Calculated properties

compound & symmetry & theory & rms displacement along one axis at 0 K (Ba) [Å] & rms displacement along one axis at 0 K (Pd) [Å] & rms displacement along one axis at 0 K (Se) [Å] & rms displacement along one axis at 0 K (O) [Å] \\
\hline
BaPd(SeO$_3$)$_2$ & C2/c, monoclinic & r²SCAN & 0.041 & 0.039 & 0.043 & 0.067 \\